Compound, Case, Theory, Remark, Result
amorphous oxide with a metal composition of In:Ga:Zn = 1:1:2, "interstitial H (charge 0; as H on metal; nearest metals Zn at 1.7 Å, Zn at 1.7 Å, Ga at 2.7 Å, Zn at 3.1 Å and In at 3.2 Å)", DFT-HSE06, not checked against measurements; a learned potential made the glass; the structure isn't a minimum in HSE06, "formation energy of this charge state above the mean of its two neighbours, positive if never stable, hydride only at -1 2.18 eV"
amorphous In-Zn mixed oxide with a molar In-to-Zn ratio of 2:1, "O vacancy with one H 2.7 Å away (charge 0; as H on metal; the missing O was bonded to 3 In; the metals nearest to the vacant site are In at 1.7 Å, Zn at 2.4 Å, In at 2.5 Å, Zn at 2.5 Å and Zn at 3.2 Å)", DFT-HSE06, not checked against measurements; a learned potential made the glass; the structure isn't a minimum in HSE06; it may ionize in a larger cell, "relative energy referenced to the average of the two adjacent charge states (if positive, not stable at any Fermi level) 1.16 eV"
amorphous In-Zn oxide (In:Zn = 5:1), "O vacancy with one H 2.6 Å away (charge 0; as H on metal; the missing O was bonded to 3 In; the metals nearest to the vacant site are In at 2.0 Å, In at 2.1 Å, In at 2.3 Å, Zn at 3.3 Å and Zn at 3.3 Å)", DFT-HSE06, not checked against measurements; a learned potential made the glass; it may ionize in a larger cell, "relative energy referenced to the average of the two adjacent charge states (if positive, not stable at any Fermi level) 0.94 eV"